{"compound": "surface reaction IrCl₃(ads) + Si(CH₃)₃(ads) → IrCl₂(ads) + SiCl(CH₃)₃(ads) on Ir(111)", "method": "rev-vdW-DF2", "remark": "this method puts whole depositions too far uphill; a bond is so stretched that an adsorbate may be little more than its pieces", "energy of reaction with all species adsorbed separately [eV]": 0.40}
{"compound": "surface reaction Al(CH₃)₃Cl(ads) + Ta(CH₃)₃Cl(ads) → Ta(CH₃)₄Cl(ads) + Al(CH₃)₂Cl(ads) on Al-terminated Al₃Ta(110)", "method": "RPBE//rev-vdW-DF2", "remark": "this method puts whole depositions too far uphill", "energy of reaction with all species adsorbed separately [eV]": 0.72}
{"compound": "the reaction SiBrN(CH3)2* → SiN(CH3)2* + Br* on Si-terminated hexagonal MoSi2(10-11)", "method": "rev-vdW-DF2", "remark": "not checked against measurements; the surface itself rearranges", "energy of reaction with all species adsorbed separately [eV]": -0.31}
{"compound": "Al(Me-amd)(CH₃)* → Al(CH₃)* + Me-amd* on Al/Ir-terminated IrAl(110)", "system": "Me-amd: N,N'-dimethylacetamidinate", "method": "rev-vdW-DF2", "remark": "this method puts whole depositions too far uphill", "energy of reaction with all species adsorbed separately [eV]": -0.04}
{"compound": "O-precovered Ru(0001) (θ = 0.25 ML, hcp hollows, 2×2 structure)", "system": "reaction Ru(EtCp)2 → Ru(EtCp)* + EtCp* (Ru(EtCp)2 = bis(ethylcyclopentadienyl)ruthenium), 1.01 nm² periodic slab model", "method": "r2SCAN+rVV10", "remark": "not checked against measurements", "reaction energy to the adsorbed products relative to the separated reactants (annealed surface) [eV]": -1.15}
{"compound": "amorphous SiO₂ surface with an OH density of 4.1 nm⁻²", "system": "reaction [C4H7O2]* + HfCp(NMe2)3 → NMe2* + [C4H7O2]Hf(C5H5)(NMe2)2 (HfCp(NMe2)3 = (cyclopentadienyl)tris(dimethylamido)hafnium) at a full inhibitor layer of butanoic acid (bound by nPrCOOH + OH* → C4H7O2* + H2O; 3.4 per nm²), 1.45 nm² periodic slab model", "method": "r2SCAN+rVV10", "remark": "not checked against measurements; one patch of a glass that a learned potential made; the slab has a lower form", "reaction energy from the separated reactants to the adsorbed products [eV]": -1.24, "reaction energy from the separated reactants to the separated products [eV]": -0.43}
{"compound": "elementary step Ta(CH₃O)₃(NH₂)(ad) → Ta(CH₃O)₃(ad) + NH₂(ad) on ε-TaN(101̄1) terminated by N atoms", "method": "rev-vdW-DF2", "remark": "this method puts whole depositions too far uphill", "energy of reaction with all species adsorbed separately [eV]": -0.26}
{"compound": "amorphous sp²-BN", "system": "reaction B-N + NH3 → B-NH2 + H-N of one molecule with one B-N bond, one representative bond, d(B–N) = 1.47 Å, forming ∠B–N–B = 110° and 122°, attacked B bound to 3 N, leaving N to 3 B", "method": "r2SCAN on r2SCAN+rVV10 geometries", "remark": "the same calculation in r2SCAN+rVV10 missed its lab check on reaction energies; the glass is a bond-switching model; other bonds change too; the attacked bond doesn't fully break", "net reaction energy E_rxn (reference: molecule in vacuum and empty glass matrix, negative values favorable) [eV]": 0.84}